Simulation summary

CrIrTe (Cmcm) by vdW-DF2 => mean atomic volume 22.9 Å³/atom
W-Ir-Pt compound W2IrPt (Pmmm) by WC => mean atomic volume 15.0 Å³/atom